ScVAs (Pnma) by r2SCAN meta-GGA → elastic modulus c44 102 GPa, elastic modulus c55 75.7 GPa, elastic modulus c66 115 GPa
KMnAsCl6 (P312) by r²SCAN+U+rVV10 shifted to the HSE06 gap → n_⊥c (λ = 589 nm) 2.00, refractive index n_c at 589 nm 1.95
Cs2ZrBr5Cl (I4mm) by r²SCAN+rVV10 → energy spacing of the two uppermost valence bands 0.02 eV
InGaTiF6 (C2) by r²SCAN+U → nearest-neighbour Ti–F distance 1.86 angstrom, nearest-neighbour Ga–F distance 2.10 angstrom, nearest-neighbour In–F distance 2.36 angstrom
K4GeO4 (P21/c) by r2SCAN meta-GGA → E_hull 0.0 meV atom⁻¹, atomisation energy per atom 3.89 eV per atom, mass per unit volume 2.93 g/cm^3
Ba5NiAg (C2/c) by r2SCAN meta-GGA → cell volume per atom 50.4 Å³/atom
LiNb2B6 (P6/mmm) by r2SCAN meta-GGA → interband ε_2 at 0.5 eV 28, interband ε_2 at 0.75 eV 25, interband ε_2 at 1 eV 25, interband ε_2 at 1.25 eV 22, interband ε_2 at 1.5 eV 22, interband ε_2 at 2 eV 22
In2TeSe2 (C2/m) by r²SCAN+rVV10 → average net Bader charge per In atom 1.07 e, average net Bader charge per Te atom -0.64 e, average net Bader charge per Se atom -0.75 e
Ba4La3YTe8 (R-3m) by r²SCAN+rVV10 → N(E_F) 0.48 per eV per atom
CsInPuSe3 (P21/m) by r²SCAN+rVV10 → transport spin polarisation -30 %
C6H6BrClKNO3S (P21/c) by r²SCAN+rVV10 → 4p orbital population per Br atom (occupied states) 4.9, Br 4p-band center vs. VBM (occupied states) -2.22 eV, 3p orbital population per Cl atom (occupied states) 5.1, Cl 3p-band center vs. VBM (occupied states) -3.22 eV
Rb4SnSiTe6 (P1) by r²SCAN+rVV10 → cell volume per atom 41.3 Å³/atom
Ba7Ta2Nb4O21 (R-3m) by r2SCAN meta-GGA → 5p orbital population per Ba atom (occupied states) 5.9, occupied Ba 5p band centre relative to E_F -13.46 eV, 5d orbital population per Ta atom (occupied states) 2.4, occupied Ta 5d band centre relative to E_F -6.43 eV, 4d orbital population per Nb atom (occupied states) 2.7, occupied Nb 4d band centre relative to E_F -5.80 eV
Hf3Bi2Te2 (C2/m) by r²SCAN+rVV10 → reflectivity for light of wavelength 450 nm 42 %, reflectivity for light of wavelength 550 nm 40 %, reflectivity for light of wavelength 633 nm 39 %, reflectivity for light of wavelength 650 nm 40 %
Ga2PoSe4 (I4/m) by r²SCAN+rVV10 shifted to the HSE06 gap → long-wavelength refractive index 2.94, high-frequency dielectric constant ε_∞ 8.62, refractive index at a wavelength of 589 nm 3.30, long-wavelength refractive-index anisotropy 0.458, birefringence at 589 nm 0.705, direct absorption onset at α = 1 μm⁻¹ 2.59 eV
MgInSn4 (C2/m) by r2SCAN meta-GGA → CIELAB lightness L* 92, redness (a*) 1, b* 1, C*_ab 1